We ran r2SCAN+U on the (001) surface of BaMo3O10 (P21/c) and found that its surface energy is 0.33 J/m².
We ran r²SCAN on a (001)-oriented surface of Ti6Zn3Li2O16 (P2_1, #4) and found that its surface energy is 1.05 J/m².
We ran r²SCAN on a (100)-oriented surface of EuLi2GeS4 (I-42m, #121) and found that its surface energy is 0.50 J/m².
When the (100) surface of BeCdGe2P4 (I-4) is calculated with r²SCAN, the surface energy is 0.74 J/m².